First-principles data

[r²SCAN] PdRu2O4 (P-1): density = 7.49 g/cm³, energy above competing phases = 296 meV/atom, cohesive energy = 4.73 eV/atom, states at Fermi level = 0.37 per eV per atom
[r²SCAN+U+rVV10] Ni2PdSnO5 (Cm): density = 6.33 g/cm³, energy above competing phases = 230 meV/atom